{"formula": "single Mo adatom on the Mo_0.75Al_0.25 surface alloy on Mo(110) (alloyed in the top layer only)", "xc": "RPBE", "remark": "not checked against measurements; the added element's arrangement is assumed", "hopping diffusion barrier E_hop along the lowest-barrier direction [eV]": 1.254}
{"formula": "single Mo adatom on the Cu(111) surface alloy with 25 at.% Ir in the outermost layer", "xc": "PBEsol", "remark": "not checked against measurements; the adatom is metastable, as it's lower once it enters or rearranges the surface; it may sink or react before it hops; the added element's arrangement is assumed", "hopping diffusion barrier E_hop along the lowest-barrier direction [eV]": 0.569, "exchange diffusion barrier with a surface atom [eV]": 1.000}
{"formula": "one Pt atom adsorbed on the (0001) face of Ru whose fcc hollows are saturated with H", "xc": "rev-vdW-DF2", "remark": "the same calculation in r2SCAN+rVV10 missed its lab check on barriers; the adatom is metastable, as it's lower once it enters or rearranges the surface", "hopping diffusion barrier E_hop along the lowest-barrier direction [eV]": 0.000}
{"formula": "a single Ni adatom on W(110)", "xc": "RPBE", "remark": "the same calculation in r2SCAN+rVV10 missed its lab check on barriers", "hopping diffusion barrier E_hop along the lowest-barrier direction [eV]": 0.440}